Simulation summary

Task: estimate the r²SCAN result for H_i defect in amorphous In-Al oxide, cation ratio In:Al = 2:1 (charge q = -1, H threefold coordinated to In at 1.85, 2.20 and 2.36 Å, with its closest O 2.43 Å away) (remark: a learned potential made the glass; this method's wavenumbers just missed their lab check).
Answer: highest harmonic wavenumber of H 1404 cm-1 and Bader charge of H -0.47 e

Q: What does r²SCAN give for H_i defect in amorphous In-Sn oxide, cation ratio In:Sn = 5:1 (charge: -1, H–In bonds: 1.87 Å and 1.95 Å, nearest O to H: 2.33 Å) (remark: a learned potential made the glass; this method's wavenumbers just missed their lab check)?
A: The highest harmonic wavenumber of H is 1425 cm-1 and the Bader charge of H is -0.43 e.

Task: estimate the r²SCAN result for H_i defect in amorphous In-Ta oxide, cation ratio In:Ta = 5:1 (charge: -1, H–In bonds: 1.96 Å and 2.01 Å, nearest O to H: 2.56 Å) (remark: a learned potential made the glass; this method's wavenumbers just missed their lab check).
Answer: highest harmonic wavenumber of H 1272 cm-1 and Bader charge of H -0.47 e

Q: What does r²SCAN give for H_i defect in amorphous In-W oxide, cation ratio In:W = 5:1 (charge: -1, H–In bonds: 1.87 Å and 1.94 Å, nearest O to H: 2.54 Å) (remark: a learned potential made the glass; this method's wavenumbers just missed their lab check)?
A: The highest harmonic wavenumber of H is 1366 cm-1 and the Bader charge of H is -0.40 e.

Q: What does r²SCAN give for interstitial H in amorphous In-Ga-Sn-Zn oxide (In:Ga:Sn:Zn = 2:1:1:2) (charge -1, with H bonded to In at 1.75 Å, Zn at 1.77 Å, Sn at 2.24 Å, and 2.31 Å from the nearest O) (remark: a learned potential made the glass; this method's wavenumbers just missed their lab check)?
A: The highest harmonic wavenumber of H is 1782 cm-1 and the Bader charge of H is -0.42 e.